When a surface Zn atom (bonded to 3 O, and to N of the adsorbate; 1.1 Å below the adsorbate-free surface's top heavy atom) beside the adsorbed product of the step O-Sn(iPr)(NMe2)2* + H2O → O-Sn(iPr)(NMe2)(OH)* + HNMe2 (earlier: Sn(iPr)(NMe2)3 binds at O-H and loses NMe2 as HNMe2) on hydroxylated wz-ZnO(0001) (5.6 μ-OH nm⁻²) (areal coverage of 0.92 per square nanometer) is calculated with r²SCAN ΔSCF on r²SCAN+rVV10 geometries (remark: its lab check passed, but had no case like this; the slab has an unscreened polarization field; the product may have lower forms), the ΔBE_final(Zn 2p3/2) vs. substrate peak is 0.00 eV.